Hf3Zr2S4Se6 (Cm), sheet, 2 layers | r²SCAN+D3(BJ)+SOC | electron affinity 5.15 eV
KH2MnPO5 (Pmn21), (100) surface, 8.5 Å film | DFT-PBEsol (remark: not the ground state) | electron affinity 2.52 eV
SnPt$_3$S$_2$Se$_6$ (Pm, no. 6), ultrathin sheet, thickness 1 layer | r²SCAN+D3(BJ) (remark: doubtful) | electron affinity 4.71 eV
Ca2HgBr6 (C2/m), sheet, 4 layers | HSE06+D3(BJ) | electron affinity 4.73 eV
Pb$_4$CdS$_3$Se$_2$ (R3m, no. 160), (11-20) surface plane, 8.3 Å thick film | EV93 | electron affinity 2.55 eV
SnCl$_2$ (C2/m, no. 12), ultrathin sheet, thickness 1 layer | hybrid DFT (HSE06) | electron affinity 3.76 eV
SnWMoS$_6$ (Cm, no. 8), ultrathin sheet, 2L | HSE06+D3 | electron affinity 4.87 eV
TlBr (P63/mmc), (10-10) surface, 11.6 Å film | DFT (r2SCAN) | electron affinity 2.42 eV
Hf$_2$ZrS$_2$Se$_4$ (C2/m, no. 12), ultrathin sheet, 2L | vdW-DF-C09 | electron affinity 5.14 eV
AgZnVO4 (I-4), (100) surface, 7.6 Å film | DFT-PBEsol | electron affinity 4.83 eV
GaI$_2$ (C2, no. 5), (100) surface plane, 8.2 Å thick film | DFT-PBEsol | electron affinity 3.75 eV
Na$_3$Sr$_3$Sb$_2$Bi, slab cut parallel to the (10-10) plane, approximately 14 Å thick, indexed in the ordered unit cell, with Ba on the outermost Sr sites | hybrid DFT (HSE06) | electron affinity 1.72 eV
Ba2YNbO6 (Fm-3m), (110) surface, 11.9 Å film | DFT-PBEsol | electron affinity 2.68 eV
InGaSSe, sheet | DFT (r2SCAN) | electron affinity 4.42 eV
orthorhombic InGaAl3P5(100) (Imm2), 7.8 Å thick | DFT-PBEsol | electron affinity 4.35 eV
HfS$_2$ (R-3m, no. 166), ultrathin sheet, 2L | rVV10 | electron affinity 5.33 eV
Cd$_3$S$_2$Te (P3m1, no. 156), (11-20) surface plane, 4.3 Å thick film | DFT-PBEsol | electron affinity 3.67 eV
V$_2$CdBr$_6$, neutral v$_{\mathrm{Br}}$ (next to 3 V) in a sheet, 27-site supercell | DFT (LDA) (remark: not the ground state) | electron affinity 3.98 eV
GeI$_2$ (P6$_3$mc, no. 186), ultrathin sheet, thickness 1 layer | r²SCAN+rVV10 | electron affinity 3.60 eV
LaSeO$_3$F (P2$_1$/m, no. 11), (001) surface plane, 6.7 Å thick film | HISS | electron affinity 0.77 eV
Ag$_2$HgSiS$_3$Te (Cm, no. 8), (010) surface plane, 4.0 Å thick film | hybrid DFT (HSE06) | electron affinity 3.50 eV
SrTiF$_6$ (R-3m, no. 166), (11-20) surface plane, 7.2 Å thick film | DFT-PBEsol | electron affinity 4.63 eV
InGa$_4$NAs$_4$ (Cm, no. 8), (010) surface plane, 7.8 Å thick film | r²SCAN+D3(BJ)-ATM | electron affinity 3.85 eV
HgZnS2 (Cm), (010) surface, 9.8 Å film | DFT (r2SCAN) | electron affinity 4.44 eV
PbSn$_4$SeTe$_4$ (I4/mmm, no. 139), (100) surface plane, 4.4 Å thick film | rev-vdW-DF2 | electron affinity 3.77 eV
Ag2AsSe3 (Imm2), (100) surface, 9.1 Å film | hybrid DFT (HSE06) | electron affinity 4.53 eV
delafossite ScCuO2 (R-3m), (11-20) surface, 8.0 Å film | DFT (LDA) | electron affinity 2.31 eV
GaAlAsSb (Pmm2, no. 25), (010) surface plane, 6.3 Å thick film | hybrid DFT (HSE06) | electron affinity 4.68 eV
Fr$_2$Se (Fm-3m, no. 225), (110) surface plane, 14.9 Å thick film | hybrid DFT (HSE06) | electron affinity 1.62 eV
SrN (C2/m, no. 12), (001) surface plane, 6.6 Å thick film | HISS (remark: doubtful) | electron affinity 1.36 eV
HgZn$_2$S$_3$ (P3m1, no. 156), (11-20) surface plane, 3.9 Å thick film | DFT (LDA) | electron affinity 3.51 eV
RbNa$_5$As$_2$ (Immm, no. 71), (010) surface plane, 8.9 Å thick film | sX-LDA | electron affinity 2.47 eV